First-principles data

With DFT (PBEsol), we obtain for Sr3Al2O6 (tristrontium aluminate) [I4/mmm] (+2.4% biaxial strain parallel to (100), zero out-of-plane strain) a hole effective mass mh* harmonically averaged over directions of 1.081 m0, an energy relative to the unstrained structure of 11.86 meV/atom and an average of the two in-plane principal stresses (tension taken as positive) of 5.926 GPa.

Calculations on CsHI2 [I4/mcm] with r2SCAN+SOC yield a hole effective mass mh* harmonically averaged over directions of 0.813 m0.

Calculations on BaHf4O9 [Pmmn] with r2SCAN meta-GGA (remark: doubtful) yield a hole effective mass mh* harmonically averaged over directions of 9.156 m0.

With DFT-LDA, we obtain for C3H7NO2Se [P212121] (remark: doubtful) a hole effective mass mh* harmonically averaged over directions of 6.641 m0.

Calculations on GaAl4AsSb4 [Imm2] (at 3 GPa) with r2SCAN meta-GGA yield a hole effective mass mh* harmonically averaged over directions of 0.202 m0.

With r2SCAN meta-GGA, we obtain for Al1 Cu2 In1 O4 [P2/m] (+0.5% biaxial strain parallel to (100)) (remark: doubtful) a hole effective mass mh* harmonically averaged over directions of 1.191 m0.

With DFT-LDA, we obtain for Br2 K1 Tl1 [R-3m] a hole effective mass mh* harmonically averaged over directions of 0.825 m0, a VRH shear modulus G of 8.71 GPa, a Young's modulus E in the Hill approximation of 23.28 GPa, a C11 of 34.86 GPa and a C12 of 13.52 GPa.

With SCAN+rVV10, we obtain for In6TeSe2S3 [P3m1] (remark: doubtful: the gap is so narrow that the bands may be inverted) a hole effective mass mh* harmonically averaged over directions of 0.294 m0.

With PBEsol+D3(BJ), we obtain for C8H8N2O2 [C2/c] (at 1.5 GPa) a hole effective mass mh* harmonically averaged over directions of 2.934 m0.

Calculations on Cl6 Cs1 Ir1 Mg1 [P312] with r2SCAN meta-GGA (remark: doubtful) yield a hole effective mass mh* harmonically averaged over directions of 3.687 m0.

Calculations on B2 Ba1 Hf1 O6 [R-3] with DFT (PBEsol) yield a hole effective mass mh* harmonically averaged over directions of 3.773 m0, a VRH shear modulus G of 41.64 GPa, a Young's modulus E in the Hill approximation of 109.7 GPa, a C11 of 252.2 GPa and a C12 of 76.64 GPa.

With DFT (PBEsol), we obtain for V2O5 (vanadium(V) oxide) [I4/mmm] (remark: doubtful: the gap is so narrow that the bands may be inverted) a hole effective mass mh* harmonically averaged over directions of 1.811 m0.

With WC, we obtain for Br3 Li1 Pb1 [Pm-3m] a hole effective mass mh* harmonically averaged over directions of 0.124 m0.

Calculations on Ga1 In1 O3 [P2/m] with GAM (remark: doubtful) yield a hole effective mass mh* harmonically averaged over directions of 1.654 m0.

Calculations on C2 Ca1 Mg1 N4 [R-3m] with WC yield a hole effective mass mh* harmonically averaged over directions of 1.100 m0.

With r2SCAN meta-GGA, we obtain for Al3 Ga1 In3 P7 [R3m] (-1% biaxial strain parallel to (0001)) a hole effective mass mh* harmonically averaged over directions of 0.329 m0, an energy relative to the unstrained structure of 2.524 meV/atom and an average of the two in-plane principal stresses (tension taken as positive) of -1.778 GPa.